Computed values

Q: What does r²SCAN on HSE06 geometries give for the vacancy–lithium complex (VN–LiAl) in wurtzite AlN [P63mc] (charge 0, spin 1/2, about Cs symmetry, nucleus: Al with 3 N at 1.82 to 1.84 Å, 3.45 Å from the atom with the most spin) (remark: the isotropic part lacks core polarization)?
A: The isotropic ²⁷Al hyperfine coupling a is 16.4 MHz and the axial ²⁷Al hyperfine coupling b (A∥ = a + 2b) is 7.83 MHz.

Q: What does r2SCAN give for an H atom (neighbours Zn at 1.64 Å (which has 3 O), In at 1.98 Å (5 O); nearest O at 2.70 and 2.76 Å) at an O vacancy holding one H (charge 0; as H on metal; the missing O was bonded to 3 In and 1 Zn; nearest metals Zn at 1.8 Å, In at 2.2 Å, In at 2.4 Å, In at 2.6 Å and Zn at 3.0 Å) in amorphous-phase InGaZnO4 (remark: not checked against measurements; a learned potential made the glass; it may ionize in a larger cell; this form is never the stable one in HSE06)?
A: The isotropic ¹H hyperfine coupling is 7.4 MHz, the principal ¹H hyperfine value (smallest in size) is 6.6 MHz, the principal ¹H hyperfine value (middle in size) is 6.8 MHz and the principal ¹H hyperfine value (largest in size) is 8.8 MHz.

Q: What does HSE06 give for magnesium at an interstitial site (Mg_i) in diamond cubic Si (charge +1, spin 1/2, about Td symmetry, nucleus: Si with 4 Si at 2.34 to 2.44 Å and 1 Mg at 2.50 Å, 2.5 Å from the atom with the most spin, mean of 4 alike) (remark: probably depends on the cell's size; sensitive to the k-mesh)?
A: The net spin on the atom (in its Voronoi cell) is 0.016 electrons, the net s spin on the atom (in its PAW sphere) is 0.004 electrons, the net p spin on the atom (in its PAW sphere) is -0.001 electrons and the net d spin on the atom (in its PAW sphere) is 0.004 electrons.

Task: estimate the rev-vdW-DF2 result for the band of the bend of CH bonded to two C and Ru (mixed with the C-C stretch of CH bonded to two C and Ru; the 3rd highest in wavenumber of 4 such; 2 modes per cell) at the reacting site after the step N-H* + RuCp2 → N-Ru(C5H5)* + CpH on β-Si3N4(0001) with 6.0 NH2/nm² and 6.0 NH/nm² (computational cell 1.5 nm² in area) (remark: such values missed their lab check in r2SCAN+rVV10; the product may have lower forms).
Answer: harmonic wavenumber (intensity-weighted mean) 978 cm-1